Simulation summary

| Compound | Space group | System | Functional | Remark | Result | experiment |
|---|---|---|---|---|---|---|
| InBeN | No. 14 | - | r²SCAN+D4 | - | ΔH_f -0.5 eV/atom | - |
| CoNiAl2 | P21 | at 3 GPa | DFT (LDA) | - | calculated bandgap energy 0.0 eV | - |
| Mg3FeSi2O8 | No. 26 | under uniaxial strain of +2.25% in the [010] direction | DFT-PBEsol | - | total magnetic moment per atom 0.3 Bohr magnetons per atom | - |
| ScTaO4 | P-4m2 | - | DFT (LDA) | - | lattice constant a 3.462 Å; c-axis lattice parameter 5.078 Å; D_calc 7.908 g/cc; average distance from each atom to its closest neighbor 2.008 Å | - |
| Hf4CN3 | No. 12 | under biaxial strain of -1.5% in the (001) plane | optB88-vdW | - | density of states N(E) averaged over approximately E_F ± 0.2 eV 0.256 states/eV per atom | - |
| Ga2TeSe | P-6m2 | - | PBE+D3(BJ) | - | K_0 30 GPa | - |
| Mg2YNbO6 | No. 9 | - | r²SCAN+rVV10 | doubtful | electron band mass 4.49 m_0 | - |
| Rb5Cl4I | No. 123 | under 0.5 GPa pressure | r²SCANh | - | calculated bandgap energy 5.1 eV | - |
| NaBiHf2O6 | P4/mmm | - | DFT-PBE | - | calculated bandgap energy 2.1 eV | - |
| SrNi2HfO6 | R-3c | - | DFT-r2SCAN | - | highest spin moment of any atom 1.010 μB | - |
| Au2In6Sn | No. 164 | ordered, space group P3m1, 17% unlike pairs | DFT-r2SCAN | - | D_calc 8.580 g/cc; average distance from each atom to its closest neighbor 2.883 Å; lattice constant a 4.699 Å; c-axis lattice parameter 24.32 Å | - |
| Sn2S3Se | No. 26 | under uniaxial strain of -2% in the [010] direction | SevenNet-0+D3(BJ) (machine-learned potential) | - | average volume per atom 23 Å³ per atom | - |
| GaAlAs2 | No. 8 | under uniaxial strain of -1.5% in the [100] direction | DFT-PBEsol | - | longest Ga bond length in the first coordination shell 2.465 Å; average strain perpendicular to the loading direction 0.328 % | - |
| RuCoNiAl6 | No. 156 | - | MACE-MPA-0 (machine-learned potential) | - | K_0 109 GPa | - |
| hafnium titanate (HfTiO4) | No. 115 | - | HSEsol | - | calculated direct gap E_g,dir 3.885 eV | - |
| RuIr2Ni3Si3 | No. 38 | - | SevenNet-l3i5 (machine-learned potential) | - | ΔH_f -0.6 eV/atom | - |
| NbW | No. 65 | under 6 GPa pressure | DFT-PBE | - | density of states N(E) averaged over approximately E_F ± 0.2 eV 0.637 states/eV per atom | - |
| 2H-copper gallium oxide | No. 194 | - | PET-OMat-S (machine-learned potential) | - | lowest optical-branch frequency at the BZ center (negative for an imaginary mode) 44.70 cm⁻¹ | - |
| LaSi2TaO8 | No. 82 | - | LAK | doubtful: it includes the strain energy of another functional's geometry | ΔH_f -3.1 eV/atom | - |
| BaAu2PbO4 | C2/m | - | DFT-PBE | - | average volume per atom 20 Å³ per atom | - |
| Sn3Cd3SeS2Te3 | No. 8 | - | PET-OMat-S (machine-learned potential) | doubtful: it includes the strain energy of another functional's geometry | ΔH_f -0.4 eV/atom | - |
| MgPbZr2S6 | Pmm2 | - | DFT-PBEsol | - | hole effective mass (harmonic mean over directions) 0.917 m_0 | - |
| WC-type molybdenum mononitride | - | - | DFT-PBEsol | - | lattice constant a 2.846 Å; c-axis lattice parameter 2.827 Å; D_calc 9.208 g/cc; average distance from each atom to its closest neighbor 2.167 Å; shortest Mo–X distance (X in the first shell) 2.167 Å; longest Mo bond length in the first coordination shell 2.167 Å | a = 2.86, c = 2.8 Å (Bh (WC type)); MoN (hexagonal): density 9.2 g/cm³ (298 K) |
| Sn2SSe | - | two-dimensional crystal, uniaxially strained by +2.4% along a shortest lattice vector | DFT-PBE | doubtful | E_vac − E_VBM 4.3 eV | - |
| Na2TaNbO6 | R3 | - | GW (G0W0@PBE) | - | calculated direct gap E_g,dir 3.985 eV | - |
| Sn4S5Se2Te | No. 8 | - | DFT-r2SCAN | - | average volume per atom 26 Å³ per atom | - |
| TiZr2NbSi4 | No. 47 | - | PET-OMAD-S (machine-learned potential) | - | ΔH_f -0.6 eV/atom | - |
| GaAl2Sb3 | No. 156 | under biaxial strain of +1.6% in the (10-10) plane | GW (G0W0@PBE) | - | calculated direct gap E_g,dir 0.876 eV | - |
| LaScAl2O6 | No. 164 | +1% biaxial strain in (10-10), no Poisson relaxation | DFT-PBE | - | calculated direct gap E_g,dir 3.773 eV | - |
| PdCuP | No. 189 | - | PET-OMat-S (machine-learned potential) | - | K_0 143 GPa | - |
| YBiTa2O4S4 | - | sheet | DFT-HSE06 | doubtful | E_vac − E_VBM 5.6 eV | - |
| ScIn2AlN4 | No. 8 | - | DFT-PBE | - | average volume per atom 14 Å³ per atom | - |